{"compound": "tin selenide (SnSe2)", "system": "sheet", "method": "PBE+D3", "ionization energy [eV]": 5.79}
{"compound": "MgSiS3", "space_group": "No. 9", "method": "DFT-PBEsol", "mean Mg–neighbor distance (4 nearest neighbors) [Å]": 2.471}
{"compound": "ordered In0.5Ga0.5Se0.5S0.5", "space_group": "No. 4", "system": "2 + 2 superlattice", "method": "PET-OMAD-S (machine-learned potential)", "K_0 [GPa]": 30}
{"compound": "InAlAs2", "space_group": "R3m", "method": "DFT-PBE", "electron band mass [mₑ]": 0.03}
{"compound": "hexagonal La2O3", "method": "GW (G₀W₀@PBEsol)", "calculated E_gap [eV]": 5.41, "experiment": "band gap 6.0 eV (indirect, approximate)"}
{"compound": "IrNi2Cu3", "space_group": "P3m1", "method": "DFT-PBEsol", "net magnetic moment μ [μ_B/atom]": 0.20}
{"compound": "intermetallic PdPtCd4Zn2", "space_group": "No. 25", "system": "1 + 1 superlattice", "method": "DFT-PBEsol", "remark": "doubtful: it includes the strain energy of another functional's geometry", "E_f [eV atom⁻¹]": -0.19}
{"compound": "yttrium scandium nitride (YSc2N3)", "space_group": "No. 164", "method": "PET-OMAD-S (machine-learned potential)", "K_0 [GPa]": 187}
{"compound": "Al2SbAs", "space_group": "Pmm2", "system": "3 + 3 superlattice", "method": "DFT-PBE", "speed of sound (shear waves, polycrystal) [km/s]": 2.932, "Debye temperature derived from elastic moduli [K]": 324.2}
{"compound": "Pb2GeSi", "space_group": "P-4m2", "method": "SevenNet-0 (machine-learned potential)", "K_0 [GPa]": 43}
{"compound": "ordered Cd0.25Mg0.75Se0.5S0.5", "space_group": "No. 6", "system": "2 + 2 superlattice", "method": "TPSS", "E_f [eV atom⁻¹]": -1.21}
{"compound": "molybdenum telluride (MoTe2)", "system": "sheet", "method": "DFT-PBEsol", "ionization energy [eV]": 4.03}
{"compound": "sodium silver indium selenide (NaAgIn2Se4)", "space_group": "No. 82", "system": "1 + 1 superlattice", "method": "DFT-PBEsol", "direction-averaged hole mass m_h (harmonic mean) [mₑ]": 0.255}
{"compound": "ordered MnAs0.5P0.5", "space_group": "No. 14", "system": "2 + 2 superlattice", "method": "PET-OMat-S (machine-learned potential)", "E_f [eV atom⁻¹]": -0.48}
{"compound": "indium telluride (InTe)", "system": "sheet, two layers, parallel, Te over Te", "method": "r2SCAN+D3(BJ)", "unit-cell parameter a [Å]": 4.308, "mean NN distance [Å]": 2.813, "thickness between the outermost atoms [Å]": 15.33, "center-to-center interlayer distance [Å]": 9.789}
{"compound": "TaMoAs2", "space_group": "P21/m", "method": "DFT-PBEsol", "D(E) averaged from about 0.4 eV below to about 0.4 eV above E_F [states/eV per atom]": 0.557}
{"compound": "CuAu-type Ga0.5In0.5P", "method": "PBE+D3(BJ)", "calculated E_gap [eV]": 0.74, "experiment": "Ga0.5In0.5P (phase not stated): band gap 1.86 eV (lattice-matched to GaAs; varies with ordering)"}
{"compound": "molybdenum selenide (MoSe2)", "system": "sheet, two layers, parallel, Se over Se", "method": "GLLB-SC", "calculated minimum vertical band gap [eV]": 2.050}
{"compound": "PtNiSiGe", "space_group": "Pm", "system": "1 + 1 superlattice", "method": "DFT-PBEsol", "remark": "doubtful: it includes the strain energy of another functional's geometry", "E_f [eV atom⁻¹]": -0.52}
{"compound": "BiScSe2Te", "system": "sheet, two layers, parallel, Te over Sc", "method": "DFT (r2SCAN)", "remark": "doubtful", "electron affinity [eV]": 6.26}
{"compound": "gallium scandium nitride (GaSc2N3)", "space_group": "No. 164", "method": "MACE-MPA-0 (machine-learned potential)", "V/N [Å^3/atom]": 10.9}
{"compound": "Bi2Se2Te", "system": "sheet, two layers, turned 180°, Se over Se", "method": "DFT (r2SCAN)", "electron affinity [eV]": 4.69}
{"compound": "MoWGe2Si2", "space_group": "Cmmm", "system": "1 + 1 superlattice", "method": "WC", "remark": "doubtful: it includes the strain energy of another functional's geometry", "E_f [eV atom⁻¹]": -0.28}
{"compound": "ordered CdTe0.5Se0.5", "space_group": "No. 123", "system": "3 + 3 superlattice", "method": "PW91", "remark": "doubtful", "D(E) averaged from about 0.4 eV below to about 0.4 eV above E_F [states/eV per atom]": 0.268}
{"compound": "ordered Y2Al0.5In0.5N3", "space_group": "No. 59", "system": "2 + 2 superlattice", "method": "DFT-PBE", "crystallographic density D_x [g/cm3]": 5.932, "mean NN distance [Å]": 2.329, "unit-cell parameter a [Å]": 3.354, "length of lattice vector b [Å]": 4.857, "c lattice constant [Å]": 19.98, "mean In–neighbor distance (6 nearest neighbors) [Å]": 2.405}
{"compound": "Zn6SSe5", "space_group": "Cm", "method": "DFT (r2SCAN)", "E_f [eV atom⁻¹]": -0.87}
{"compound": "ordered CsI0.5Br0.5", "space_group": "No. 123", "system": "1 + 1 superlattice", "method": "TPSS", "direction-averaged hole mass m_h (harmonic mean) [mₑ]": 0.787}
{"compound": "aluminum gallium antimonide (Al2GaSb3)", "space_group": "No. 119", "method": "DFT-PBE", "direction-averaged hole mass m_h (harmonic mean) [mₑ]": 0.102}
{"compound": "manganese sulfide (MnS2)", "system": "sheet", "method": "PBE+D3(BJ)", "remark": "not the ground state", "net magnetic moment μ [μ_B/atom]": 0.96}
{"compound": "ordered Mg0.5Cd0.5SiP2", "space_group": "No. 82", "method": "DFT (r2SCAN)", "direction-averaged hole mass m_h (harmonic mean) [mₑ]": 0.357}
{"compound": "CuAu-I-type GaAs0.5Sb0.5", "method": "PBE+D3(BJ)", "V/N [Å^3/atom]": 26.2}
{"compound": "silver gold yttrium oxide (AgAuY2O4)", "space_group": "No. 187", "method": "HSE03", "calculated E_gap [eV]": 3.40}